{"compound": "Ag at the Σ7 (321)[-111] symmetric tilt grain boundary in fcc Ir", "system": "1.21 solute atoms per nm²", "method": "RPBE", "remark": "the same calculation in r2SCAN missed its lab check", "segregation energy from its most stable site in bulk Ir (negative if bound) (most stable site) [eV]": -0.40}